amorphous ternary oxide containing indium and gallium in a mole ratio of 1 to 5, O atom (bonded to 1 In and 2 Ga at 1.83 to 2.18 Å), quenched sample no. 1, free of defects; LAK on r2SCAN geometries (remark: such values missed their lab check; a learned potential made the glass); ¹⁷O quadrupole coupling constant (C_Q) 3.46 MHz
amorphous Ga<sub>2</sub>O<sub>3</sub> (a-Ga<sub>2</sub>O<sub>3</sub>), O atom (bonded to 3 Ga; 3.63 Å from the defect) at an O vacancy (charge 0; the missing O was bonded to 3 Ga; nearest metals Ga at 1.7 Å, Ga at 1.9 Å, Ga at 3.1 Å, Ga at 3.2 Å and Ga at 3.7 Å); LAK on r2SCAN geometries (remark: such values missed their lab check; a learned potential made the glass; includes a lasting rearrangement of the glass); ¹⁷O quadrupole coupling constant (C_Q) 5.51 MHz
amorphous ternary oxide containing indium and gallium in a mole ratio of 1 to 2, O atom (bonded to 3 Ga at 1.79 to 2.00 Å), quenched sample no. 2, free of defects; LAK on r2SCAN geometries (remark: such values missed their lab check; a learned potential made the glass); ¹⁷O quadrupole coupling constant (C_Q) 4.06 MHz
amorphous InGaZnO<sub>4</sub> with a low mass density of 4.75 g cm⁻³, O atom (bonded to 3 In and 1 Ga; to 2 In, 1 Ga and 1 Zn without the defect; 3.57 Å from the defect) at an O vacancy (charge 0; the missing O was bonded to 2 In and 1 Zn; nearest metals In at 1.8 Å, Zn at 2.2 Å, In at 2.5 Å, Ga at 3.3 Å and In at 3.6 Å); LAK on r2SCAN geometries (remark: such values missed their lab check; a learned potential made the glass; includes a lasting rearrangement of the glass); ¹⁷O quadrupole coupling constant (C_Q) 2.42 MHz
a-In–Ga–Zn–O with cation ratio In:Ga:Zn = 2:1:2, O atom (bonded to 1 In, 1 Ga and 2 Zn; 3.51 Å from the defect) at an O vacancy (charge +2; the missing O was bonded to 2 In and 1 Zn; nearest metals In at 2.1 Å, In at 2.4 Å, Zn at 2.7 Å, Ga at 3.1 Å and Zn at 3.4 Å); r2SCAN (remark: such values missed their lab check; a learned potential made the glass); ¹⁷O quadrupole coupling constant (C_Q) -1.41 MHz; quadrupolar asymmetry 0.21
a-In–Ga–Zn–O with cation ratio In:Ga:Zn = 3:1:2, O atom (bonded to 1 In and 4 Zn; to 1 In and 3 Zn without the defect; 3.11 Å from the defect) at interstitial H (charge -1; as a hydroxyl; nearest metals Zn at 2.2 Å, In at 2.5 Å, In at 2.7 Å, Ga at 3.3 Å and Ga at 3.3 Å); r2SCAN (remark: such values missed their lab check; a learned potential made the glass; the structure isn't a minimum in HSE06; it may ionize in a larger cell; metals trap two of the electrons, and in HSE06 such forms are almost never as stable as charge +1; includes a lasting rearrangement of the glass); ¹⁷O quadrupole coupling constant (C_Q) 0.88 MHz; quadrupolar asymmetry 0.14
a-In–Ga–Zn–O with cation ratio In:Ga:Zn = 1:1:2, O atom (bonded to 1 In, 1 Ga and 1 Zn at 1.82 to 2.06 Å), quenched sample no. 4, free of defects; HSE06 on r2SCAN geometries (remark: such values missed their lab check; a learned potential made the glass); ¹⁷O quadrupole coupling constant (C_Q) 4.95 MHz
amorphous ternary oxide containing gallium and zinc in a mole ratio of 1 to 2, O atom (bonded to 1 Ga and 3 Zn; 3.01 Å from the defect) at interstitial H (charge -1; as a hydroxyl; nearest metals Zn at 2.5 Å, Zn at 2.7 Å, Zn at 2.8 Å, Ga at 2.9 Å and Ga at 3.0 Å); HSE06 on r2SCAN geometries (remark: such values missed their lab check; a learned potential made the glass; it may ionize in a larger cell; metals trap two of the electrons, and in HSE06 such forms are almost never as stable as charge +1); ¹⁷O quadrupole coupling constant (C_Q) -1.69 MHz
amorphous ternary oxide containing gallium and zinc in a mole ratio of 1 to 1, O atom (bonded to 1 Ga and 3 Zn; to 1 Ga and 2 Zn without the defect; 3.92 Å from the defect) at interstitial H (charge -1; as a hydroxyl; nearest metals Zn at 2.5 Å, Ga at 2.6 Å, Zn at 2.6 Å, Zn at 2.6 Å and Zn at 2.6 Å); r2SCAN (remark: such values missed their lab check; a learned potential made the glass; it may ionize in a larger cell; metals trap two of the electrons, and in HSE06 such forms are almost never as stable as charge +1; includes a lasting rearrangement of the glass); ¹⁷O quadrupole coupling constant (C_Q) -4.29 MHz; quadrupolar asymmetry 0.31
a-In–Ga–Zn–O with cation ratio In:Ga:Zn = 3:1:1, O atom (bonded to 4 In; 3.29 Å from the defect) at interstitial H (charge -1; as a hydroxyl; nearest metals In at 2.6 Å, In at 2.6 Å, In at 3.2 Å, Ga at 3.3 Å and Zn at 3.7 Å); LAK on r2SCAN geometries (remark: such values missed their lab check; a learned potential made the glass; metals trap two of the electrons, and in HSE06 such forms are almost never as stable as charge +1); ¹⁷O quadrupole coupling constant (C_Q) 1.73 MHz
amorphous ternary oxide containing indium and gallium in a mole ratio of 1 to 1, O atom (bonded to 2 In and 1 Ga; to 3 In and 1 Ga without the defect; 2.06 Å from the defect) at an O vacancy (charge +2; the missing O was bonded to 1 In and 2 Ga; nearest metals In at 2.1 Å, Ga at 2.2 Å, Ga at 2.3 Å, Ga at 2.7 Å and Ga at 3.2 Å); HSE06 on r2SCAN geometries (remark: such values missed their lab check; a learned potential made the glass; includes a lasting rearrangement of the glass); ¹⁷O quadrupole coupling constant (C_Q) -3.56 MHz
amorphous In-Ga-Zn oxide (In:Ga:Zn = 1:3:6), O atom (bonded to 1 In, 1 Ga and 2 Zn; 3.83 Å from the defect) at an O vacancy (charge +2; the missing O was bonded to 1 In, 2 Ga and 1 Zn; nearest metals Zn at 2.3 Å, In at 2.6 Å, Ga at 2.8 Å, Ga at 2.9 Å and Ga at 3.1 Å); HSE06 on r2SCAN geometries (remark: such values missed their lab check; a learned potential made the glass); ¹⁷O quadrupole coupling constant (C_Q) 3.91 MHz
a-In–Ga–Zn–O with cation ratio In:Ga:Zn = 4:1:1, O atom (bonded to 3 In; 2.99 Å from the defect) at an O vacancy (charge 0; the missing O was bonded to 3 In and 1 Zn; nearest metals In at 1.9 Å, In at 2.0 Å, In at 2.4 Å, Zn at 2.7 Å and Ga at 3.6 Å); LAK on r2SCAN geometries (remark: such values missed their lab check; a learned potential made the glass; it may ionize in a larger cell); ¹⁷O quadrupole coupling constant (C_Q) 3.86 MHz
a-In–Ga–Zn–O with cation ratio In:Ga:Zn = 1:2:1, O atom (bonded to 1 In, 2 Ga and 1 Zn; 3.08 Å from the defect) at an O vacancy (charge 0; the missing O was bonded to 2 Ga and 1 Zn; nearest metals Ga at 1.5 Å, Ga at 1.6 Å, Zn at 2.1 Å, Zn at 3.4 Å and Ga at 3.5 Å); HSE06 on r2SCAN geometries (remark: such values missed their lab check; a learned potential made the glass); ¹⁷O quadrupole coupling constant (C_Q) 1.56 MHz
a-In–Ga–Zn–O with cation ratio In:Ga:Zn = 2:1:1, O atom (bonded to 4 In at 2.12 to 2.47 Å), quenched sample no. 3, free of defects; r2SCAN (remark: such values missed their lab check; a learned potential made the glass); ¹⁷O quadrupole coupling constant (C_Q) 3.08 MHz; quadrupolar asymmetry 0.79
a-In–Ga–Zn–O with cation ratio In:Ga:Zn = 2:3:1, O atom (bonded to 2 In and 1 Ga; 3.10 Å from the defect) at interstitial H (charge -1; as a hydroxyl; nearest metals Ga at 2.5 Å, Ga at 2.7 Å, In at 2.8 Å, In at 3.0 Å and Ga at 3.2 Å); r2SCAN (remark: such values missed their lab check; a learned potential made the glass; it may ionize in a larger cell; metals trap two of the electrons, and in HSE06 such forms are almost never as stable as charge +1); ¹⁷O quadrupole coupling constant (C_Q) 4.43 MHz; quadrupolar asymmetry 0.85